Calculated properties

indium yttrium aluminum nitride InY3Al2N6 (P3m1); DFT-PBEsol; electron band mass: 0.22 m_0
hafnium tin sulfide HfSn3S8 (C2/m), biaxial ε∥ = +0.5%, (100) plane; PBE+D3(BJ); electron band mass: 0.47 m_0
HfSiC2 (P63mc); DFT-PBE; electron band mass: 0.53 m_0
InPO4 (Pnma); rSCAN; electron band mass: 0.41 m_0